PBEsol predicts that fcc Ir has an average DOS within approximately ±0.2 eV of the Fermi level of 0.897 states/eV per atom and a Fermi-surface average of v_F of 8.003 10⁵ m/s.
PBEsol predicts that PbInLi₂ in Fm-3m, no. 225 (remark: doubtful) has an average DOS within approximately ±0.2 eV of the Fermi level of 0.331 states/eV per atom and a Fermi-surface average of v_F of 11.64 10⁵ m/s.
PBE predicts that ZrHf₃C₂N₂ in C2/m, no. 12 (-2.4% equibiaxial strain in (001)) has an average DOS within approximately ±0.2 eV of the Fermi level of 0.241 states/eV per atom and a mean in-plane stress (negative in compression) of -14.70 GPa.
LDA gives MoTiS₂Se₂ in P3m1, no. 156 (+1.5% equibiaxial strain in (0001)) (remark: doubtful) an average DOS within approximately ±0.2 eV of the Fermi level of 0.239 states/eV per atom.
PBE gives Ta2Nb3CN4 in P3m1 an average DOS within approximately ±0.2 eV of the Fermi level of 0.297 states/eV per atom.
PBEsol gives PdPtSi₂ in Pmn2₁, no. 31 (+2% biaxial (010) strain at constant perpendicular cell length) an average DOS within approximately ±0.2 eV of the Fermi level of 0.273 states/eV per atom, a total energy per atom referenced to zero strain of 13.77 meV atom⁻¹ and a mean in-plane stress (negative in compression) of 7.518 GPa.
LDA predicts that PtSSe in C2/m, no. 12 (+4.5% biaxial (010) strain at constant perpendicular cell length) (remark: doubtful: the result may owe much to the strain of another method's geometry) has an average DOS within approximately ±0.2 eV of the Fermi level of 0.145 states/eV per atom.
r²SCAN+rVV10 predicts that AlBNAs in R3m, no. 160 (at a pressure of 1 GPa) has an average DOS within approximately ±0.2 eV of the Fermi level of 0.141 states/eV per atom.